At the G0W0 from HSE06 level, BiPt₂Sc₂Sb (space group F-43m, No. 216) (start: HSE06) shows a min. Eg^dir (G0W0, HSE06 start) of 0.34 eV and a smallest vertical gap relative to the band gap Eg, both from HSE06-based G₀W₀ of 0.00 eV. According to G0W0 from HSE06, ZrI₂ (space group P6₃/mmc, No. 194) (start: HSE06) has a min. Eg^dir (G0W0, HSE06 start) of 1.54 eV and a smallest vertical gap relative to the band gap Eg, both from HSE06-based G₀W₀ of 0.74 eV. In the lab, ZrI2 (α (β-MoTe2 type), P21/m) shows a band gap of 0.1 eV (approximate, electrical). At the G0W0 from HSE06 level, HfS₂ (space group P6₃/mmc, No. 194) (start: HSE06) shows a min. Eg^dir (G0W0, HSE06 start) of 2.21 eV and a smallest vertical gap relative to the band gap Eg, both from HSE06-based G₀W₀ of 0.88 eV.